At the r2SCAN+rVV10 level, the etch step (*Si)3Si• + CH2F2(g) → (*Si)3SiF + CH2F(g) (the dangling bond taking F from CH2F2) on slab of Si(111) whose top-layer atoms are each capped with one H (1.15 nm² slab model) shows a zero-point correction to the activation barrier (from the adsorbed state) of -0.08 eV, a zero-point correction to the transition-state energy (relative to the separated reactants) of -0.07 eV, a zero-point correction to the adsorption energy before reaction of 0.01 eV and a zero-point correction to the reaction energy (from the separated reactants to the separated products) of -0.15 eV.

At the r2SCAN+rVV10 level, the etch step (*O)3SiBr + HCl(g) → (*O)2SiBrCl + *OH (HCl breaking the Si-O back bond) on α-cristobalite SiO2(101) with 4.9 single silanols per nm² (1.63 nm² cell) shows a zero-point correction to the activation barrier (from the adsorbed state) of 0.07 eV, a zero-point correction to the transition-state energy (relative to the separated reactants) of 0.12 eV, a zero-point correction to the adsorption energy before reaction of 0.06 eV and a zero-point correction to the reaction energy (from the separated reactants to the product) of 0.12 eV.